{"compound": "anatase TiO2 with 3 Sb for Ti and 1 Li for Ti in 16 formula units", "system": "lowest arrangement found, stress-free, space group C2", "method": "r2SCAN+rVV10", "remark": "not checked against measurements", "effective co-ordination number of antimony": 6, "maximum Sb displacement from the ideal position [Å]": 0.04, "mean distance between lithium and its coordinating neighbours [Å]": 2.071, "shortest Li bond length [Å]": 2.029, "effective co-ordination number of lithium": 5.7, "maximum Li displacement from the ideal position [Å]": 0.00}